Formula & Space group & Case & Functional & Remark & Result \\
\hline
wurtzite gallium nitride & - & complex of a Mn substitutional on Ga and a Sc substitutional on Ga, charge -1, spin 5/2, about Cs symmetry, nucleus: Mn with 4 N at 2.06 to 2.08 Å, part of the defect and with the most spin & hybrid DFT (HSE06) & not checked against measurements & ⁵⁵Mn quadrupole coupling constant C$_Q$ -2.21 MHz; nuclear quadrupole coupling asymmetry η 0.79 \\
wurtzite GaN with Li on 4.17% of the cation sites and Si on 8.33% of the cation sites & - & stress-free, one quasi-random Ga42Si4Li2N48 cell, uniform polarization reversal through the layered hexagonal structure & DFT-PBEsol & not checked against measurements & barrier height for polarization switching 440.0 meV per formula unit; ΔE(reversed − initial), same dopant site occupancy -2.1 meV per formula unit; c-axis spontaneous polarization, half the polarization change on switching 135.1 μC/cm² \\
Al(dmap)I2 adsorbed on Al/Cu-terminated θ-CuAl2(101) & - & dmap: 1-dimethylamino-2-propoxide & optB88-vdW//rev-vdW-DF2 & the same calculation in rev-vdW-DF2 missed its lab check on binding energies; some starts fell apart, so it may be short-lived & harmonic ΔG$_{ads}$ at 200 °C, 10 Pa -0.16 eV; harmonic ΔG$_{ads}$ at 300 °C, 10 Pa 0.14 eV; harmonic ΔG$_{ads}$ at 400 °C, 10 Pa 0.43 eV \\
adsorbate-free Rh(111) & - & surface Rh atom (bonded to 9 Rh, and to 2 C of the adsorbate; 0.2 Å above the adsorbate-free surface's top heavy atom; one of 2 alike) beside intact adsorbed Ru(EtCp)2, coverage 1.01 per nm² & r2SCAN+rVV10 & partly dissociated, with a bond stretched by over 18% & Rh-Rh bond length (min) 2.68 angstrom; d$_{max}$(Rh–Rh) 2.81 angstrom; minimum substrate–adsorbate bond length d(Rh–C) 2.15 angstrom; Rh-C bond length to adsorbate (max) 2.19 angstrom \\
hafnon (hafnium silicate) & - & complex of an Al substitutional on Si and a La substitutional on Hf, charge -1, spin 1/2, about C1 symmetry, nucleus: Si with 4 O at 1.62 to 1.64 Å, 2.95 Å from the atom with the most spin & r2SCAN on HSE06 geometries & - & site spin magnetisation (Voronoi-cell integration) -0.002 electrons \\
baddeleyite (zirconium dioxide) & - & complex of an Al substitutional on Zr and a C substitutional on O, charge 0, spin 1/2, on the O site with 3 Zr at a mean 2.09 Å, about C1 symmetry, nucleus: Zr with 7 O at 2.03 to 2.34 Å, 3.31 Å from the atom with the most spin & hybrid DFT (HSE06) & this charge is never the stable one; the isotropic part is numerically unsure by about 3 MHz; the isotropic part lacks core polarization & smallest-magnitude principal value of the ⁹¹Zr hyperfine tensor -6.95 MHz; A(⁹¹Zr) principal value (middle in magnitude) -7.54 MHz; largest-magnitude principal value of the ⁹¹Zr hyperfine tensor -11.8 MHz \\
amorphous InGaZnO_x (In/Ga/Zn molar ratio 10/1/1) & - & O atom (bonded to 3 In; 3.15 Å from the defect) at an O vacancy (charge +2; the missing O was bonded to 4 In; nearest metals In at 2.2 Å, In at 2.4 Å, In at 2.7 Å, In at 2.8 Å and In at 3.5 Å) & DFT (r2SCAN) & not checked against measurements; a learned potential made the glass; without the cell's charged background, about 0.2 eV higher per unit of positive charge; with the core hole its sign may differ & O 1s binding energy shift in the initial-state approximation, relative to the O mean in the pristine film -0.31 eV; O 1s binding energy shift in the initial-state approximation, relative to the same atom without the defect 0.27 eV \\
gaseous AsOI2 & - & name: diiodooxoarsenic & binary-encounter-Bethe (BEB) theory on G0W0 levels//ωB97X-D3(BJ) & not checked against measurements & electron energy E$_{max}$ at peak ionization cross section 60 eV \\
amorphous indium-gallium oxide (1:2 In:Ga) & - & O atom (bonded to 3 Ga; 3.23 Å from the defect) at interstitial H (charge +1; as a hydroxyl; nearest metals Ga at 2.6 Å, Ga at 2.6 Å, Ga at 2.7 Å, Ga at 3.1 Å and In at 3.3 Å) & DFT (r2SCAN) & not checked against measurements; a learned potential made the glass; includes a lasting rearrangement of the glass; without the cell's charged background, about 0.2 eV higher per unit of positive charge; with the core hole its sign may differ & O 1s binding energy shift in the initial-state approximation, relative to the O mean in the pristine film 0.49 eV; O 1s binding energy shift in the initial-state approximation, relative to the same atom without the defect 0.17 eV \\
bare α-Al2O3(0001) & - & band of the torsion of CH3 bonded to Si (mixed with the motion of the slab's own bonds; the higher in wavenumber of 2 such; one mode per cell) at the reacting site after the step SiMe3Cl → SiMe3* + Cl*, 1.4 nm² cell & r2SCAN+rVV10 & such values missed their lab check in r2SCAN+rVV10; other bonds also changed, which the equation doesn't show; the product may have lower forms; less sure, as it couples to atoms that were held & harmonic normal-mode frequency 402 cm⁻¹; harmonic band position after H → D exchange 307 cm⁻¹ \\
adsorbate-free Mo(110) & - & C atom (bonded to 3 H and Si) of intact adsorbed SiMeCl3, coverage 0.89 per nm² & r2SCAN on r2SCAN+rVV10 geometries & at best metastable, as a reacted form is lower & Bader atomic charge q(C) in the electronic ground state -0.83 e; C Bader charge (core-hole state, incl. hole charge) -1.51 e; Bader electrons gained by the adsorbate upon core-hole creation (overestimates the charge transfer) 0.47 \\
calcium fluoride (CaF$_2$) & #225 & In diffusing interstitially, path: the lowest for long-range travel, charge +1 & hybrid DFT (HSE06) & depends on the cell's size; a rival form or path lies close; not checked against measurements & lowest principal value of the migration dipole tensor, P$_{saddle}$ − ⟨P$_{ground}$⟩ with the ground state averaged over its orientations (positive when it dilates the lattice) -6.1 eV; middle principal value of the elastic dipole difference between the transition state and the orientational average of the ground state, positive for expansion -2.9 eV; ΔP$_{max}$, largest principal elastic dipole of the transition state after subtracting the orientation-averaged ground-state dipole (positive for dilatation of the crystal) 9.6 eV \\